Computed values

As measured, Cu (Fm-3m) has a mean surface energy of 1.7 J/m² (solid-vapor). Within DFT-PBEsol, a (110)-oriented surface of Cu (copper) (Fm-3m) (film thickness 5.0 Å) is found to have a specific surface energy of 1.9 J/m².

A (001)-oriented surface of rocksalt zinc oxide (Fm-3m) (film thickness 4.3 Å) was studied in DFT-PBEsol, where its specific surface energy equals 0.7 J/m².

Within PET-OMAD-S (machine-learned potential), a (101)-oriented surface of TiSb<sub>2</sub> (titanium diantimonide) (I4/mcm) (film thickness 6.5 Å) is found to have a specific surface energy of 1.0 J/m².

Within DFT (r2SCAN), a (110)-oriented surface of ordered Ge<sub>0.5</sub>Si<sub>0.5</sub>O<sub>2</sub> (C222<sub>1</sub>) (film thickness 5.0 Å) is found to have a specific surface energy of 0.7 J/m².

A (010)-oriented surface of MnP-type palladium monogermanide (film thickness 5.4 Å) was studied in DFT (r2SCAN) (remark: doubtful: it includes the strain energy of another functional's geometry), where its specific surface energy equals 1.2 J/m².

The (11-20) surface of SnSi3C4 (P3m1) (6.4 Å film) was studied in PET-OMat-S (machine-learned potential), where its specific surface energy equals 1.9 J/m².

Within PET-OMat-S (machine-learned potential), a (010)-oriented surface of TiMoSi<sub>2</sub> (P-6m2) (film thickness 8.8 Å) is found to have a specific surface energy of 1.9 J/m².

Within MACE-MPA-0+D3(BJ) (machine-learned potential), a (110)-oriented surface of TiNiSi (F-43m) (film thickness 9.9 Å) is found to have a specific surface energy of 2.7 J/m².

A (110)-oriented surface of tiemannite (mercury selenide) (film thickness 17.4 Å) was studied in Stillinger-Weber (force field), where its specific surface energy equals 0.5 J/m².

A (010)-oriented surface of PtPdGeSi (Pmc2<sub>1</sub>) (film thickness 6.1 Å) was studied in PET-MAD-S 1.6 (machine-learned potential), where its specific surface energy equals 1.6 J/m².

Within DFT-PBEsol, a (001)-oriented surface of W<sub>2</sub>MoSi<sub>6</sub> (C222) (film thickness 6.6 Å) is found to have a specific surface energy of 2.3 J/m².

Within DFT-PBE, a (010)-oriented surface of FeCoNi (Imm2) (film thickness 5.3 Å) (remark: doubtful: it includes the strain energy of another functional's geometry) is found to have a specific surface energy of 2.4 J/m².

Within DFT (LDA), a (010)-oriented surface of Pb<sub>2</sub>TiSnO<sub>6</sub> (Amm2) (film thickness 4.0 Å) (remark: doubtful: it includes the strain energy of another functional's geometry) is found to have a specific surface energy of 0.9 J/m².

Within MEAM (force field), a (110)-oriented surface of MnFeNi<sub>2</sub> (P4/mmm) (film thickness 3.7 Å) is found to have a specific surface energy of 1.9 J/m².

A (10-10)-oriented surface of layered hexagonal aluminum nitride (film thickness 17.2 Å) was studied in DFT (r2SCAN), where its specific surface energy equals 2.1 J/m².

A (010)-oriented surface of Ta<sub>3</sub>Ti (Cmmm) (film thickness 9.3 Å) was studied in DFT (LDA) (remark: doubtful: it includes the strain energy of another functional's geometry), where its specific surface energy equals 2.7 J/m².

A (100)-oriented surface of ordered Ga<sub>0.8</sub>Al<sub>0.2</sub>Sb (Imm2) (film thickness 4.3 Å) was studied in PET-MAD-S 1.6 (machine-learned potential), where its specific surface energy equals 0.5 J/m².

Within MACE-MPA-0 (machine-learned potential), a (001)-oriented surface of Hf<sub>5</sub>CN<sub>4</sub> (I4/m) (film thickness 9.1 Å) is found to have a specific surface energy of 1.5 J/m².

Within DFT-PBEsol, a (010)-oriented surface of Ti<sub>5</sub>VC<sub>6</sub> (C2/m) (film thickness 13.6 Å) is found to have a specific surface energy of 3.8 J/m².

Within DFT-PBEsol, a (001)-oriented surface of PdSn<sub>4</sub> (Ccce) (film thickness 9.8 Å) (remark: doubtful: it includes the strain energy of another functional's geometry) is found to have a specific surface energy of 0.8 J/m².

When In (I4/mmm) is measured, the mean surface energy is 0.63 J/m² (generally measured just below the melting point). Within DFT-PBEsol, the (001) surface of In (Im-3m) (9.3 Å film) is found to have a specific surface energy of 0.5 J/m².

Within PET-OMat-S (machine-learned potential), the (11-20) surface of PdAu (R-3m) (7.1 Å film) is found to have a specific surface energy of 1.3 J/m².

Within PET-MAD-S 1.6 (machine-learned potential), the (001) surface of C49 TiSi2 (Cmcm) (7.1 Å film) is found to have a specific surface energy of 1.9 J/m².

A (001)-oriented surface of TaAsP (P2/m) (film thickness 12.0 Å) was studied in DFT-PBE, where its specific surface energy equals 2.1 J/m².